Calculations on the reaction [C5H7O2]* + Ru(tmm)(CO)3 → [C5H7O2]Ru(tmm)(CO)2* + CO (Ru(tmm)(CO)3 = tricarbonyl(trimethylenemethane)ruthenium) at a full inhibitor layer of acetylacetone (enol) (bound by Hacac → C5H7O2* + ½ H2; 2.5 per nm²), less one molecule per cell, on bare Ru(0001) (1.57 nm² cell) with r2SCAN+rVV10 (remark: not checked against measurements; a higher saddle may lie on the way; the top may be a constrained point on the way into the layer) yield a transition-state energy referenced to the reactants at infinite separation of -0.22 eV.
Calculations on the reaction [C4H9S]* + TiBr4 → Br* + [C4H9S]TiBr3 at a full inhibitor layer of butanethiol (bound by BuSH → C4H9S* + ½ H2; 6.1 per nm²) on bare Cu(111) slab (surface cell area 1.48 nm²) with optB88-vdW//r2SCAN+rVV10 (remark: not checked against measurements; an inhibitor lifts off the surface, over an unknown barrier; includes a rearrangement of the surface; the top may be a constrained point on the way into the layer) yield a transition-state energy referenced to the reactants at infinite separation of 2.52 eV.
With ωB97M-V//r2SCAN+rVV10, we obtain for the reaction [C6H6N]* + HfCpCl3 → Cl* + [C6H6N]Hf(C5H5)Cl2 (HfCpCl3 = trichloro(cyclopentadienyl)hafnium) at a full inhibitor layer of aniline (bound by aniline + OH* → C6H6N* + H2O; 4.2 per nm²) on amorphous HfO2 surface bearing 6.7 OH groups per nm² (surface cell area 1.19 nm²) (remark: not checked against measurements; one patch of a glass that a learned potential made) a transition-state energy referenced to the reactants at infinite separation of 0.43 eV, an Ea from the adsorbed state of 1.12 eV, a final-state energy with products adsorbed, relative to reactants at infinite separation of -0.88 eV and a reaction energy between isolated reactants and isolated products of 0.11 eV.
Calculations on the reaction [C2H5S]* + Ru(EtCp)2 → EtCp* + [C2H5S]Ru(EtCp) (Ru(EtCp)2 = bis(ethylcyclopentadienyl)ruthenium) at a full inhibitor layer of diethyl disulfide (bound by Et2S2 → 2 C2H5S*; 2.8 per nm²) on clean TiN(100) surface (surface cell area 1.78 nm²) with r2SCAN+rVV10 (remark: not checked against measurements; from a constrained structure, not a true saddle) yield a transition-state energy referenced to the reactants at infinite separation of 4.65 eV.
With r2SCAN+rVV10, we obtain for the reaction [C4H9S]* + Mo(MeCp)(CO)2(NO) → MeCp* + [C4H9S]Mo(CO)2(NO) (Mo(MeCp)(CO)2(NO) = dicarbonyl(methylcyclopentadienyl)(nitrosyl)molybdenum) at a full inhibitor layer of butanethiol (bound by BuSH → C4H9S* + ½ H2; 6.1 per nm²) on bare W(110) slab (surface cell area 1.48 nm²) (remark: not checked against measurements; a structure isn't fully relaxed; an inhibitor lifts off the surface, over an unknown barrier; includes a rearrangement of the surface; other bonds change too; the top may be a constrained point on the way into the layer) a transition-state energy referenced to the reactants at infinite separation of 4.36 eV.
With r2SCAN+rVV10, we obtain for the reaction [C8H17O3P]H* + MoO2Cl2 → [C8H17O3P]MoO2Cl* + HCl at a full inhibitor layer of octylphosphonic acid (bound by OctPO3H2 + OH* → PC8H18O3* + H2O; 4.1 per nm²) on amorphous SiO2 surface bearing 4.1 OH groups per nm² (surface cell area 1.45 nm²) (remark: not checked against measurements; an unconfirmed saddle; one patch of a glass that a learned potential made; the slab has a lower form) a transition-state energy referenced to the reactants at infinite separation of 0.29 eV and an Ea from the adsorbed state of 0.82 eV.